Calculated properties

B3LYP-D4/C-PCM run on the third transition state in the aqueous cleavage of the Si-Si bond of Si(OH)3-SiH2CH3 (a cluster model of carbon-doped silicon) by F⁻, 3 further explicit waters, etchant at 1 mol/L, associative path; at this point: H transfer finished: silicon–silicon separation along the bond to the leaving group = 4.101 Å, abs(ν_imag) = 638 cm⁻¹
B3LYP-D4/C-PCM run on first intermediate in the aqueous cleavage of the Si-Si bond of Si(OH)3-Si(OH)3 (a cluster model of silicon) by HF, 3 further explicit waters, etchant at 1 mol/L, associative path; at this point: adduct finished: silicon–silicon separation along the bond to the leaving group = 2.344 Å, d(Si–F) of the new bond = 1.801 Å, angle subtended at the central atom by the added group and the leaving group = 84 degrees